An In atom (neighbours O at 2.10, 2.15, 2.18, 2.26 and 2.30 Å; H at 1.86 Å; nearest metal Ga at 3.00 Å; 1.86 Å from the defect) at interstitial H (charge -1; as H on metal; nearest metals In at 1.9 Å, In at 2.1 Å, Ga at 3.1 Å, Ga at 3.1 Å and Zn at 3.4 Å) in low-density a-InGaZnO4 model with ρ = 5.24 g·cm⁻³ was studied in r2SCAN ΔSCF (remark: not checked against measurements; a learned potential made the glass; usually not the lowest form at this charge; without the cell's charged background, about 0.2 eV higher per unit of positive charge), where its In 3d BE shift vs. mean In BE of the defect-free film equals -0.59 eV.